{"formula": "TiGeAs", "sg": "P4/nmm", "xc": "MS0", "volume per atom [Å^3/atom]": 16.3}
{"formula": "Al2BPAs2", "sg": "P3m1", "case": "+1% biaxial strain in the (0001) plane", "xc": "PBEsol on HSE06 bands + SOC", "one-third of the trace of the electron mobility tensor at 300 K [cm²/(V s)]": 669.9, "average in-plane electron mobility at 300 K (strain plane) [cm²/(V s)]": 875.9, "μn (300 K, normal to strain plane) [cm²/(V s)]": 258.0, "hole mobility at 300 K averaged over x, y and z [cm²/(V s)]": 305.4, "average hole mobility in the strained plane at 300 K [cm²/(V s)]": 387.7, "hole mobility μ⊥ at 300 K (perpendicular to the strain plane) [cm²/(V s)]": 140.8}
{"formula": "Ga3RuCaLi", "sg": "R3m", "case": "+1.5% isotropic strain within the (0001) plane", "xc": "PBEsol", "remark": "doubtful: two programs disagree under PBEsol", "strain energy Es [meV atom⁻¹]": 3.444}
{"formula": "Li2RbAsBr6", "sg": "R-3", "xc": "optB88-vdW", "ΔHf [eV atom⁻¹]": -1.62}
{"formula": "Y2ScN3", "sg": "Immm", "xc": "r2SCAN", "volume per atom [Å^3/atom]": 13.6}
{"formula": "PtLi2O3", "sg": "C2/m", "case": "uniaxially strained by +1.5% along [100]", "xc": "PBEsol", "remark": "without LO-TO splitting", "highest optical phonon frequency at Γ [cm-1]": 593}
{"formula": "AlAu2", "sg": "Cmmm", "xc": "PBEsol", "volume per atom [Å^3/atom]": 16.3}
{"formula": "Sc4NiMg3", "sg": "Im-3m", "xc": "PET-OMAD-S (machine-learned potential)", "bulk modulus B0 [GPa]": 60}